According to transition-state theory on r2SCAN+rVV10 with PBEsol's prefactor, one adsorbed Cu atom at an A-type step (square microfacet) of Cu(111) with an alternating Cu–Co step edge (remark: this method missed its lab check on barriers; the added element's arrangement is assumed; the prefactor is assumed, and may be tenfold off) has a k_ex,down per path (T = 25 °C) of 2.2e+07 s⁻¹, a k_ex,down per path (T = 100 °C) of 2.2e+08 s⁻¹, a k_ex,down per path (T = 250 °C) of 3e+09 s⁻¹ and a k_ex,down per path (T = 400 °C) of 1.3e+10 s⁻¹.